First-principles data

Calculations on restructured clean m-ZrO2(001) after adsorption of 8.4 HBr molecules per nm² (1.07 nm² cell) with r²SCAN+rVV10 (remark: a rebuilt layer, which a real surface needn't reach) yield a HOMO level of the slab's upper half relative to vacuum of -7.28 eV and a conduction band minimum of the slab's upper half relative to vacuum of -4.17 eV.
With HSE06//r²SCAN+rVV10, we obtain for Ge(110)–H (one H per surface Ge) after uptake of 8.8 O per nm² (1.36 nm² cell) (remark: r2SCAN+rVV10 missed its lab check on level shifts) a HOMO level of the slab's upper half relative to vacuum of -6.09 eV and a conduction band minimum of the slab's upper half relative to vacuum of -4.70 eV.
Calculations on a rearranged form of fluorinated α-Al2O3(1-102), with terminal F and bridging F (1.22 nm² cell) with r²SCAN+rVV10 yield a HOMO level of the slab's upper half relative to vacuum of -8.48 eV and a conduction band minimum of the slab's upper half relative to vacuum of -2.03 eV.
With HSE06//r²SCAN+rVV10, we obtain for initially bare rutile GeO2(110), after adsorbing 5.6 HCl per nm² (1.07 nm² cell) (remark: sensitive to the slab's thickness) a HOMO level of the slab's upper half relative to vacuum of -7.67 eV and a conduction band minimum of the slab's upper half relative to vacuum of -4.84 eV.
Calculations on the α-cristobalite SiO2(101) surface, reconstructed and NH2-decorated, after 3.7 NH2/nm² were exchanged for F (1.63 nm² cell) with r²SCAN+rVV10 (remark: the surface is metastable, as it has a lower form) yield a HOMO level of the slab's upper half relative to vacuum of -7.21 eV and a conduction band minimum of the slab's upper half relative to vacuum of -1.71 eV.
With HSE06//r²SCAN+rVV10, we obtain for the initially bare monoclinic WO3 (001) surface at a HF coverage of 0.9 nm⁻² (1.08 nm² cell) a HOMO level of the slab's upper half relative to vacuum of -8.97 eV and a conduction band minimum of the slab's upper half relative to vacuum of -6.53 eV.
Calculations on a rearranged form of amorphous Si3N4 with F and NH, after adsorbing 6.9 HF per nm² (1.16 nm² cell) with HSE06//r²SCAN+rVV10 (remark: a rebuilt layer, which a real surface needn't reach; one patch of a glass that a learned potential made) yield a HOMO level of the slab's upper half relative to vacuum of -7.19 eV and a conduction band minimum of the slab's upper half relative to vacuum of -1.22 eV.
With r²SCAN+rVV10, we obtain for HBr-covered GaN(10-10) (4.1 HBr/nm², initially bare) (0.99 nm² cell) a HOMO level of the slab's upper half relative to vacuum of -7.10 eV and a conduction band minimum of the slab's upper half relative to vacuum of -3.98 eV.
With HSE06//r²SCAN+rVV10, we obtain for initially bare GaAs(110), after adsorbing 2.2 HBr per nm² (1.35 nm² cell) (remark: r2SCAN+rVV10 missed its lab check on level shifts) a HOMO level of the slab's upper half relative to vacuum of -6.00 eV and a conduction band minimum of the slab's upper half relative to vacuum of -4.18 eV.
With r²SCAN+rVV10, we obtain for HF-adsorbed anatase TiO2(001) (5.5 HF/nm², initially bare) (1.28 nm² cell) (remark: a rebuilt layer, which a real surface needn't reach; the starting surface has a lower form) a HOMO level of the slab's upper half relative to vacuum of -7.38 eV and a conduction band minimum of the slab's upper half relative to vacuum of -4.70 eV.
With HSE06//r²SCAN+rVV10, we obtain for diamond(100)-(2×1), with one H on each dimer atom, after replacing 4.0 H per nm² by Br (1.01 nm² cell) (remark: r2SCAN+rVV10 missed its lab check on level shifts) a HOMO level of the slab's upper half relative to vacuum of -6.37 eV and a conduction band minimum of the slab's upper half relative to vacuum of -1.34 eV.
Calculations on F-substituted TiO2-terminated tetragonal SrTiO3(001), initially bare, with 5.0 O per nm² each swapped for 2 F (1.21 nm² cell) with r²SCAN+rVV10 (remark: a rebuilt layer, which a real surface needn't reach; the slab may be too thin) yield a HOMO level of the slab's upper half relative to vacuum of -7.24 eV and a conduction band minimum of the slab's upper half relative to vacuum of -4.69 eV.
Calculations on initially bare Si(111), with adatoms and rest atoms (2×2), after adsorbing 10.4 I per nm² (1.53 nm² cell) with r²SCAN+rVV10 (remark: a rebuilt layer, which a real surface needn't reach; this method missed its lab check on level shifts) yield a HOMO level of the slab's upper half relative to vacuum of -5.12 eV and a conduction band minimum of the slab's upper half relative to vacuum of -4.85 eV.
Calculations on 4H-SiC(000-1), with one H on each top C atom, after adsorbing 12.2 O per nm² (0.98 nm² cell) with r²SCAN+rVV10 (remark: a rebuilt layer, which a real surface needn't reach; on the hexagonally stacked one of this polytype's two terraces; this method missed its lab check on level shifts) yield a HOMO level of the slab's upper half relative to vacuum of -4.41 eV and a conduction band minimum of the slab's upper half relative to vacuum of -0.40 eV.
Calculations on rearranged F-containing amorphous HfO2 after replacement of 1.7 O/nm² with 2 F each (1.20 nm² cell) with r²SCAN+rVV10 (remark: a rebuilt layer, which a real surface needn't reach; one patch of a glass that a learned potential made) yield a HOMO level of the slab's upper half relative to vacuum of -7.78 eV and a conduction band minimum of the slab's upper half relative to vacuum of -3.21 eV.
Calculations on Cl-substituted α-MoO3(010) (initially bare, 1.5 O replaced per nm², 2 Cl per replaced O) (1.29 nm² cell) with r²SCAN+rVV10 (remark: a rebuilt layer, which a real surface needn't reach; the slab may be too thin) yield a HOMO level of the slab's upper half relative to vacuum of -8.04 eV and a conduction band minimum of the slab's upper half relative to vacuum of -6.41 eV.